- a-WO3 surface (4.1 OH nm⁻²) representing the native oxide of tungsten, reaction O-H* + HfCp2Me2 → O-Hf(C5H5)2Me* + CH4 (HfCp2Me2 = bis(cyclopentadienyl)dimethylhafnium), surface cell area 1.46 nm², p = 10 Pa: transition-state theory on optB88-vdW//r²SCAN+rVV10 (remark: r2SCAN+rVV10 missed its lab check on sticking probabilities; a lower path may exist; one patch of a glass that a learned potential made) log10 of the net rate per site in s⁻¹ at 150 °C, ignoring competing reactions 4.1, log10 of the net rate per site in s⁻¹ at 250 °C, ignoring competing reactions 4.1, log10 of the net rate per site in s⁻¹ at 350 °C, ignoring competing reactions 4.0, log10 of the net rate per site in s⁻¹ at 450 °C, ignoring competing reactions 3.9
- Si-N cleavage reaction in silicon nitride wet etching by aqueous OH⁻ (model cluster Si(OH)3-NH2), 4 extra explicit H2O, [etchant] = 1 M, associative pathway: r²SCAN-D4/SMD//B3LYP-D4 (remark: this method missed its lab check; ωB97M-V's Si-N barriers are far below those from measured etch rates) Gibbs free energy barrier at 25 °C (largest rise from the reactants or any preceding minimum) 53.4 kJ mol⁻¹, log₁₀(k_TST/s⁻¹) per bond (25 °C, [etchant] = 1 M) 3.4